At the HSE06 hybrid DFT level, WRu2Ni (space group P4/mmm) (-2% uniaxial strain along [001]) shows a calculated band gap of 0.00 eV. At the HSE06 hybrid DFT level, SnGe3 (space group P-4m2) (+0.5% biaxial strain in the (001) plane) shows a density of states within about 0.2 eV of the Fermi level of 0.012 states/eV per atom. At the DFT (PBEsol) level, MgTaRh2 (space group I4/mmm) shows a bulk modulus of 206 GPa. According to vdW-DF2, V2MoCu (space group Fm-3m) has a formation energy of 0.12 eV/atom.